Computed values

Compound  Space group  Case  Method  Theoretical band-gap energy [eV]
CaSn2O4  Imma  -  HSE06  2.37
AgTiO3  Cmmm  -  HSE06  0.00
KAl2SbO6  P1  -  r2SCAN  4.27
Hf2TaC  C222_1  -  r2SCAN  0.00
CuMnTeO5F  Pna21  -  HSE06  2.56
Na3MoN3  Cmc2_1  -  HSE06  2.40
SrCaSi  Pnma  -  HSE06  0.85
Sr5Ru3  P321  -  r2SCAN  0.00
Hf6Si  I4/mcm  ISPIN = 1  r2SCAN  0.00
BiSc2AlTe5  Pm  -  r2SCAN+rVV10  0.00
Mo7Si3  P1  -  r2SCAN  0.00
PSe2  P21  -  HSE06  1.67
Cd2CoO4  Fddd  -  HSE06  2.47
NbWCo2  P4/nmm  -  r2SCAN  0.00
Ba2ZrPoO6  Fm-3m  -  HSE06  3.99
CaBe3O4  P-62c  -  HSE06  5.48